Computed values

amorphous Si56Ba34B10 oxynitride with 25% N was studied in r2SCAN+rVV10 (remark: a learned potential made the glass), where its mean bond length equals 2.242 Å and its formation energy equals -2.59 eV/atom. Within r2SCAN+rVV10, Si₀.₆₁Mg₀.₂₃B₀.₁₆O₀.₇₃N₀.₆₄ glass (remark: a learned potential made the glass) is found to have a mean bond length of 1.771 Å and a formation energy of -1.98 eV/atom. Within r2SCAN+rVV10, Si₀.₆₂Mg₀.₁₇B₀.₁₁Al₀.₁O₁.₂₅N₀.₃₁ glass (remark: a learned potential made the glass) is found to have a mean bond length of 1.728 Å and a formation energy of -2.52 eV/atom. Within r2SCAN+rVV10, amorphous Si55Mg25B20 oxynitride with 55% N (remark: a learned potential made the glass) is found to have a mean bond length of 1.770 Å and a formation energy of -1.83 eV/atom. Si₀.₃₃Al₀.₂₈Mg₀.₂₃B₀.₁₆O₀.₆₇N₀.₅₉ glass was studied in r2SCAN+rVV10 (remark: a learned potential made the glass), where its mean bond length equals 1.817 Å and its formation energy equals -2.07 eV/atom. amorphous Si54Ca20La16B10 oxynitride with 28% N was studied in r2SCAN+rVV10 (remark: a learned potential made the glass), where its mean bond length equals 2.057 Å and its formation energy equals -2.62 eV/atom.